Computed values

β-Ga2O3, Mg–Mg defect pair (Mg_Ga–Mg_Ga), charge 0, spin 1, on the Ga site with 4 O at a mean 1.84 Å and the Ga site with 6 O at a mean 2.00 Å, about C1 symmetry, nucleus: O with 2 Ga at 1.90 to 2.05 Å and 1 Mg at 1.99 Å, 3.17 Å from the atom with the most spin / PBEsol on HSE06 geometries / Fermi contact hyperfine coupling a_iso of ¹⁷O: -17.4 MHz / ¹⁷O anisotropic HFCC A_aniso (A∥ = A_iso + 2A_aniso): -40.2 MHz / ¹⁷O C_Q: -5.84 MHz / Voronoi spin population of the atom: 0.523 electrons
4H-SiC, Si self-interstitial, 4H polytype, charge +1, spin 1/2, about C1 symmetry, nucleus: C with 5 Si at 1.84 to 2.05 Å, 2.02 Å from the atom with the most spin / HSE06 (remark: this charge is never the stable one; probably depends on the cell's size; sensitive to the k-mesh) / smallest-magnitude principal component of the carbon-13 HFC tensor: 63.6 MHz / A(¹³C) principal value (second largest in magnitude): 65.4 MHz / ¹³C hyperfine principal value A_zz (largest in magnitude): 66.8 MHz / core-polarization correction to the ¹³C Fermi-contact hyperfine coupling: 2.60 MHz
MgF2 (110), reaction Mg* + 2 F* + CF3COOH(g) → Mg vacancy + MgF(CF3COO)(g) + HF(g) at a top Mg atom (originally bonded to 5 F), 1.58 nm^2 surface supercell / ωB97M-V//r2SCAN+rVV10 (remark: r2SCAN+rVV10 missed its lab check on which materials etch) / overall reaction energy per atom removed: 5.53 eV
stibnite Sb2S3, Au in an interstitial position / HSE06 (remark: a lower state may be missing; spin-orbit coupling matters here, and is left out; less sure for a partly filled d or f shell; this method missed its lab check) / (1+/1-) thermodynamic transition level above the valence band edge: 1.28 eV / (1+/1-) thermodynamic transition level below the conduction band edge: 0.56 eV